Crystal  Symmetry  System  Theory  Density of states within about 0.4 eV of the Fermi level [states/eV per atom]
TiSiGe  P2/c, #13  neutral Ti-on-Si antisite (TiSi), 24-atom supercell  DFT-PBEsol  0.480
WS2O  P4/mmm, #123  -  DFT (LDA)  0.316
D023 ZrAl3  I4/mmm  neutral Al-on-Zr antisite, 40-atom cell  r2SCAN+D3(BJ)-ATM  0.299
RuNiAl3 intermetallic  I4mm, #107  neutral vacancy on the Ru sublattice (VRu), 25-atom supercell  DFT-PBE  0.364